Simulation summary

Compound & Symmetry & Case & Theory & Remark & W$_{sep}$(with H) − W$_{sep}$(pure) per H atom for rigid cleavage [eV] & Maximum traction under rigid separation (estimated at the r2SCAN peak-traction opening) [GPa] & Relative change in cohesive strength vs. the pure crystal (estimated at the r2SCAN peak-stress separation) [%] \\
\hline
CoSi$_2$ & Fm-3m & (111) cleavage with H occupying interstitial sites on the fracture plane, fluorite-type structure, 2.05 H per nm² or 1 per 4 primitive cells of the plane, neutral cell, cut between atomic planes 1.53 Å apart, with Si outermost on both sides & PBEsol on rescaled r²SCAN geometries & not checked against measurements; the guest affects this cut only indirectly & -0.12 & 29.0 & -0.5 \\